We ran r²SCAN + SOC on orthorhombic S5 Sn1 Tb2 (No. 55) (remark: The undoped crystal's own electrons and holes change the coefficient by 10 μV/K or more up to 10¹⁹ per cm³ at 600 K and up to 10²⁰ at 900 K, and the second set's often at heavier doping and lower temperature too. Those values, of which some even have their sign reversed, hang on the gap, and on giving electrons and holes the same relaxation time. r2SCAN usually makes a gap too narrow. In the DFT code and without spin-orbit coupling, HSE06 gives these bands a gap of 0.93 eV) and found that its intrinsic c-axis conductivity per unit relaxation time (σ_c/τ) at room temperature is 0.00031 ×10¹⁸ per Ω m s, its intrinsic c-axis conductivity per unit relaxation time (σ_c/τ) at T = 600 K is 0.086 ×10¹⁸ per Ω m s and its intrinsic c-axis conductivity per unit relaxation time (σ_c/τ) at T = 900 K is 0.74 ×10¹⁸ per Ω m s.